Simulation summary

Q: What does DFT (PBEsol) give for a (001)-oriented surface of Ta2TiSi6 (C222, no. 21) (19.7 Å film)?
A: The nearest-neighbor distance averaged over all atoms is 2.562 Å, the film thickness (nucleus to nucleus) is 17.58 Å and the minimum nearest-neighbour distance is 2.538 Å.

Task: estimate the PBE+D3(BJ) result for GaInBi4Sb2Te12 (Pm, no. 6).
Answer: theoretical density 7.333 g cm⁻³, nearest-neighbor distance averaged over all atoms 3.006 Å, lattice parameter a 7.433 Å, cell length b 4.291 Å, cell length c 20.00 Å and ∠(a, c) of the conventional cell 97.03 °

Task: estimate the DFT (PBE) result for GaAl3As4 (P-43m, no. 215) (remark: doubtful).
Answer: average high-frequency dielectric constant 10.65 and polarization-averaged long-wavelength refractive index 3.263
Experimentally, Al0.75Ga0.25As (alloy, F-43m) has a refractive index of 3.027 (film, at 1550 nm, m-line grating coupling).

Task: estimate the DFT (PBEsol) result for a Ru-on-Ta substitution in NbTaO5 (Pm, no. 6) (under +2.4% of biaxial strain in the (001) plane (on the ordered crystal's own axes), 1 in 4).
Answer: substitutional energy 7.8 eV

Q: What does PBE0@PBE give for the (001) surface of rock-salt BaSe (Fm-3m) (6.7 Å film)?
A: The calculated minimum direct energy gap is 3.749 eV.
In the lab, bulk BaSe (NaCl structure, Fm-3m) shows a smallest direct gap of 3.66 eV (2 K, at X).

Task: estimate the DFT (PBEsol) result for a (100)-oriented surface of MnP-type nickel monogermanide (8.0 Å film).
Answer: E_surf 2.0 J/m2

Q: What does PBEsol+D3(BJ) give for a (010)-oriented surface of Pb3GeSn2 (Imm2, no. 44) (20.9 Å film) (remark: doubtful: it includes the strain energy of another functional's geometry)?
A: The E_surf is 0.7 J/m2.

Q: What does DFT (PBE) give for a neutral N vacancy (next to 1 In, 1 Sc and 4 Y) in InSc2YN4 (P4mm, no. 99) (32-atom cell) (remark: doubtful)?
A: The total spin magnetic moment of the cell is 0.108 μ_B and the maximum atom-resolved spin moment is 0.012 μ_B.

Q: What does LDA (VWN) give for a (001) film of AlCuCo2 (about 8 Å thick (on the ordered crystal's own axes), with In for the outermost Al)?
A: The net magnetic moment μ is 0.6 Bohr magnetons per atom.

Task: estimate the PET-OMAD-S (machine-learned potential) result for a (100)-oriented surface of B19 PtTi (6.9 Å film).
Answer: E_surf 2.0 J/m2

Task: estimate the r2SCAN meta-GGA result for a neutral S antisite on the P site (site 2 of 2) in ferroelectric SnPS3 (40-atom cell).
Answer: total spin magnetic moment of the cell 1 μ_B and maximum atom-resolved spin moment 0.397 μ_B

Task: estimate the optB88-vdW result for AlSc2GaN4 (Pm, no. 6) (remark: doubtful: it includes the strain energy of another functional's geometry).
Answer: formation enthalpy -1.5 eV/atom

Task: estimate the DFT-LDA result for a N-on-O substitution in cubic zirconium oxide sulfide (12.5% N).
Answer: lattice parameter a 5.646 Å, mean dopant–neighbour distance over the 3 closest atoms 2.046 Å and change in average atomic volume 0.126 %

Task: estimate the PET-MAD-S 1.6 (machine-learned potential) result for a Bi-on-Sn substitution (site 1 of 2) in Sn2Ag3Li3 (Pmm2, no. 25) (1 in 8).
Answer: substitutional energy 0.0 eV

Q: What does DFT (PBEsol) give for a neutral O vacancy (3-fold site) in HfGeSi2O8 (C2, no. 5) (24-atom cell)?
A: The maximum displacement of a host atom from its unrelaxed position is 0.699 Å.

Task: estimate the DFT (PBEsol) result for a (11-20)-oriented surface of ZnCdS2 (P3m1, no. 156) (3.9 Å film).
Answer: calculated minimum direct energy gap 2.673 eV